Calculated properties

a-HfO₂ (6.7 OH/nm²), N atom (in C12H29N3Ta; bonded to C and Ta) of the adsorbed product of the step O-H* + Ta(NtBu)(NEt2)3 → O-Ta(NtBu)(NEt2)2* + HNEt2, θ = 0.84 nm⁻²; HSE06 ΔSCF on r2SCAN+rVV10 geometries (remark: not checked against measurements; one small patch, and a learned potential made the glass; the product may have lower forms); core-level N 1s binding-energy shift (relative to N bonded to C and Ta in gaseous Ta(NtBu)(NEt2)3) -0.68 eV